Simulation summary

cubic VO was studied in r2SCAN meta-GGA, where its ΔEf equals -2.2 eV per atom. Experiment gives it a formation enthalpy of -2.238 eV/atom (face-centred cubic, 298 K).
berndtite (SnS₂) [P-3m1] was studied in DFT (PBEsol) (remark: the highest of several in any direction), where its ωLO(q → 0) equals 351 cm⁻¹.
Within rev-vdW-DF2, LiZnP [F-43m] is found to have a calculated smallest direct gap of 1.51 eV.
Within r2SCAN+rVV10, BaLa2ZnO5 [I4/mcm] is found to have a static dielectric constant ε0 of 28. Experimentally, it has a static permittivity of 20.3 (ceramic, at microwave frequency).